Simulation summary

| compound | space group | case | theory | remark | result |
|---|---|---|---|---|---|
| Mg₂YCu₂Ge₂ | R-3m | indium-on-germanium substitution (In_Ge), 1 in 8 | optB88-vdW | - | N(E) within ~0.4 eV of EF 0.247 states/eV per atom |
| V2Ru | P-3m1 | - | hybrid DFT (HSE06) | doubtful: it includes the strain energy of another functional's geometry | ΔEf -0.3 eV per atom |
| Bi₂Sb₂S₃Te₃ | - | two-dimensional (2D) nanosheet | DFT (r2SCAN) | - | valence band maximum below the vacuum level 5.5 eV |
| ordered In₀.₆Al₀.₄P | C2/m | cadmium-on-aluminum substitution (Cd_Al), 1 in 6 | DFT (r2SCAN) | - | N(E) within ~0.4 eV of EF 0.419 states/eV per atom |
| ordered PbS₀.₇₅Se₀.₂₅ | Cmmm | arsenic-on-sulfur substitution (As_S) (site 3 of 3), 1 in 12 | DFT (r2SCAN) | - | calculated largest gap near EF 0.485 eV; calculated energy of the lowest unoccupied state relative to the highest occupied state 0.000 eV |
| Ta₂PdSe₆ | C2/m | neutral vacancy on the palladium sublattice (V_Pd), 45-atom cell, from the pure elements | MACE-MPA-0 (machine-learned potential) | doubtful: it includes the strain energy of another functional's geometry | energy of formation 1.7 eV |
| (100)-oriented dittmarite-type KH₂NiPO₅ surface | - | 5.5 Å film | DFT (r2SCAN) | - | CBM depth below vacuum 3.2 eV |
| CrPd5P | P4/mmm | Se substituting for P, 1 in 4 | TASK | - | N(E) within ~0.4 eV of EF 0.590 states/eV per atom; degree of spin polarisation around EF 61.51 %; total magnetic moment per cell 15.66 μB; highest spin moment of any atom 3.846 μB |
| ordered Sn₀.₆Ge₀.₄ | Cm | arsenic-on-germanium substitution (As_Ge) (next to 3 Ge and 1 Sn), 1 in 12 | DFT-LDA | doubtful: it includes the strain energy of another functional's geometry | energy of substitution 0.3 eV |
| (11-20)-oriented YZr₃C₂S₂ surface | P3m1 | 6.9 Å film | DFT (r2SCAN) | - | N(E) within ~0.2 eV of EF 0.502 states/eV per atom |
| (11-20)-oriented lanthanum cobalt manganite surface | R-3 | 8.2 Å film | DFT (r2SCAN) | - | net magnetization 0.6 μB/atom |
| (100)-oriented Li₂AgAsS₄ surface | I-42m | 11.1 Å film | DFT (r2SCAN) | - | E_surf 0.5 J/m^2 |
| MoRu₅ | P-6m2 | nickel-on-ruthenium substitution (Ni_Ru) (site 4 of 6), 3.33% Ni | DFT (r2SCAN) | - | unit-cell parameter a 2.715 Å; c-axis lattice parameter 25.90 Å; ⟨dNN⟩ (dopant site, 12-fold coordination) 2.691 Å; relative variation of the volume per atom -0.526 % |
| ZrTeSe₄ | P2/m | - | r2SCAN+D3(BJ) | doubtful | direction-averaged hole mass mh (harmonic mean) 0.159 mₑ |
| PdNi₇ | R-3m | copper-on-nickel substitution (Cu_Ni) (site 3 of 4), 14.3% Cu | DFT (PBEsol) | - | N(E) within ~0.4 eV of EF 1.409 states/eV per atom; degree of spin polarisation around EF -58.59 %; total magnetic moment per cell 3.829 μB; highest spin moment of any atom 0.715 μB |
| Y₃Rh₂Au₃ | P-62m | - | DFT (r2SCAN) | - | N(E) within ~0.4 eV of EF 0.453 states/eV per atom |